O-site N in amorphous In-Ga mixed oxide ([In]:[Ga] = 3:1), at an O site originally bonded to In at 2.13 Å, In at 2.21 Å, In at 2.31 Å, In at 2.64 Å, Fermi level at the conduction band minimum, against ½N2 and ½O2
functional: DD-PBE0
remark: a learned potential made the glass; not checked against measurements, and a related check on crystals missed; one site in one model
formation energy of the defect in the +1 charge state: 5.72 eV
formation energy of the defect in the -1 charge state: 4.09 eV

fourth transition state in the aqueous cleavage of the Si-O bond of SiH-O at a corner of the cage Si4O6, whose other corners bear H (a cluster model of hydrogen silsesquioxane) by water (helped by H3PO4), 3 further explicit waters, etchant at 1 mol/L, associative path; at this point: Si-O breaks and 3 H transfers
functional: ωB97M-V/SMD//B3LYP-D4
WBI of the Si–O bond to the leaving group: 0.31
partial charge on the central Si from IAO population analysis: 1.60 e
IAO partial charge of the leaving oxygen atom: -0.93 e

alpha-aluminum(III) oxide in #167, Fe dopant on an Al site, net spin 4 μB at charge +1 and 5 μB at charge 0, in a metastable form at charge +1
functional: r²SCAN + one-dimensional multiphonon theory with HSE06 coupling
remark: the carrier changes its orbital on the way; from an extrapolated curve; other routes probably dominate; such values missed their lab check badly, and real capture can be far faster
hole capture cross section by direct multiphonon emission at 300 K for the defect in charge state 0: 9.3e-19 cm²

substitutional I on one Si site 1.9 Å below the Si-terminated NbSi₂(101̄2) surface
functional: rev-vdW-DF2
remark: this method missed its lab check on pure metals; metastable, as a structure with a displaced host atom lies over 1 eV lower
energy to replace one silicon atom with iodine, referred to gaseous HI less half a molecule of H₂ and to solid silicon: 2.29 eV
segregation energy relative to the equivalent site 4.1 Å below the surface (negative if this site is favored): -0.61 eV